Ba2RuO2Se2 (space group No. 12), (010) face, 8.0 Å film | hybrid DFT (HSE06) | ionization potential 3.72 eV
CeS2 (space group No. 129), (100) face, 12.0 Å film | DFT-PBEsol | ionization potential 6.35 eV
NbCrTe5 (space group No. 11), (010) face, 9.3 Å film | HISS (remark: doubtful) | ionization potential 5.28 eV
MgSnZn2O4 (space group No. 8), (010) face, 5.0 Å film | HSE12 | ionization potential 5.33 eV
MoTe2 (space group No. 187), two-dimensional crystal, 4 layers | HISS | ionization potential 5.24 eV [measured: MoTe2 (P63/mmc): ionisation energy 4.9 eV ((0001) face, photoemission)]
C (space group Fd-3m), (111) surface, 6.2 Å film, hydrogen-capped | DFT-PBEsol | ionization potential 3.82 eV
MgTl2SiTe4 (space group No. 121), (100) face, 12.5 Å film | TM | ionization potential 5.49 eV
KPbP (space group No. 186), (11-20) face, 8.3 Å film | SCAN+rVV10 | ionization potential 3.22 eV
V2SiN2S2 (space group No. 187), (11-20) face, 6.0 Å film | DFT (r2SCAN) | ionization potential 5.66 eV
Mg2SSe (space group No. 59), (010) face, 21.3 Å film | DFT-PBEsol | ionization potential 4.99 eV
Hf2TiO6 (space group No. 136), (001) face, 9.4 Å film | hybrid DFT (HSE06) | ionization potential 6.11 eV
Ga2BN3 (space group No. 44), (100) face, 8.8 Å film | vdW-DF2 | ionization potential 5.67 eV